{"formula": "LaCu2Al3", "sg": "Cmcm", "xc": "DFT-r2SCAN", "reflectivity for light of wavelength 450 nm [%]": 57, "reflectivity for light of wavelength 550 nm [%]": 56, "reflectivity for light of wavelength 633 nm [%]": 59, "reflectivity for light of wavelength 650 nm [%]": 59}
{"formula": "Sc3Ni2Rh", "sg": "P4/mmm", "xc": "DFT-r2SCAN", "reflectivity for light of wavelength 450 nm [%]": 33, "reflectivity for light of wavelength 550 nm [%]": 35, "reflectivity for light of wavelength 633 nm [%]": 47, "reflectivity for light of wavelength 650 nm [%]": 51}
{"formula": "BaLaPtTe3", "sg": "Cmcm", "xc": "r2SCAN+rVV10", "reflectivity for light of wavelength 450 nm [%]": 38, "reflectivity for light of wavelength 550 nm [%]": 31, "reflectivity for light of wavelength 633 nm [%]": 27, "reflectivity for light of wavelength 650 nm [%]": 26}
{"formula": "Mg4Ag3Sn", "sg": "R-3m", "xc": "DFT-r2SCAN", "reflectivity for light of wavelength 450 nm [%]": 79, "reflectivity for light of wavelength 550 nm [%]": 79, "reflectivity for light of wavelength 633 nm [%]": 77, "reflectivity for light of wavelength 650 nm [%]": 77}
{"formula": "SnSbP", "sg": "Cm", "xc": "r2SCAN+rVV10", "reflectivity for light of wavelength 450 nm [%]": 61, "reflectivity for light of wavelength 550 nm [%]": 62, "reflectivity for light of wavelength 633 nm [%]": 62, "reflectivity for light of wavelength 650 nm [%]": 62}
{"formula": "Sr2NiZn6Ga", "sg": "R-3m", "xc": "DFT-r2SCAN", "reflectivity for light of wavelength 450 nm [%]": 56, "reflectivity for light of wavelength 550 nm [%]": 56, "reflectivity for light of wavelength 633 nm [%]": 56, "reflectivity for light of wavelength 650 nm [%]": 56}
{"formula": "Pd4InSe8", "sg": "F-43m", "xc": "DFT-r2SCAN", "reflectivity for light of wavelength 450 nm [%]": 46, "reflectivity for light of wavelength 550 nm [%]": 50, "reflectivity for light of wavelength 633 nm [%]": 43, "reflectivity for light of wavelength 650 nm [%]": 42}
{"formula": "Sr2Pd4GaSi3", "sg": "P-4m2", "xc": "DFT-r2SCAN", "reflectivity for light of wavelength 450 nm [%]": 56, "reflectivity for light of wavelength 550 nm [%]": 71, "reflectivity for light of wavelength 633 nm [%]": 70, "reflectivity for light of wavelength 650 nm [%]": 69}